Computed values

We ran ωB97M-V//ωB97X-D3(BJ) on e + Ru(C2H4) → C2H4+ + Ru- + e (ion-pair production, gas phase) (remark: not checked against measurements; an atom's spin-orbit lowering may be too small) and found that its minimum energy thermochemically required for the reaction at 0 K is 10.84 eV. We ran r²SCAN-D4//ωB97X-D3(BJ) on the gas-phase dissociative electron attachment e⁻ + Al(iBu)2 → Al(iBu) + iBu⁻ (remark: not checked against measurements) and found that its minimum energy thermochemically required for the reaction at 0 K is 1.98 eV. We ran PBE0-D3(BJ)//ωB97X-D3(BJ) on dissociative electron ionisation of an isolated InF2Cl molecule giving neutral InFCl, F⁺ and 2 outgoing electrons (remark: not checked against measurements) and found that its minimum energy thermochemically required for the reaction at 0 K is 21.68 eV. We ran CCSD(T)//ωB97X-D3(BJ) on the gas-phase ion-pair formation e⁻ + InCl(OiPr) → In(OiPr)⁺ + Cl⁻ + e⁻ (remark: not checked against measurements) and found that its minimum energy thermochemically required for the reaction at 0 K is 6.76 eV.